monoclinic Sc4Se3S2 (C2/m) / DFT (r2SCAN) / G: 45 GPa / elastic modulus: 110 GPa
CuSbTe2 (Pnma) / r2SCAN+rVV10 / G: 22 GPa / elastic modulus: 56 GPa
Mn2GeO4 (Pnma) / r2SCAN+U / G: 47 GPa / elastic modulus: 124 GPa
NbCoSn half-Heusler / DFT (r2SCAN) / G: 86 GPa / elastic modulus: 220 GPa
Sc2NiGaSi5 (Amm2) / DFT (r2SCAN) / G: 66 GPa / elastic modulus: 162 GPa
RaSnO3 (R-3m) / DFT (r2SCAN) / G: 47 GPa / elastic modulus: 122 GPa
orthorhombic Na2PdSe2 (Cmc21) / DFT (r2SCAN) / G: 15 GPa / elastic modulus: 39 GPa
hexagonal Ni3InGe2 (P6/mmm) / DFT (r2SCAN) / G: 67 GPa / elastic modulus: 175 GPa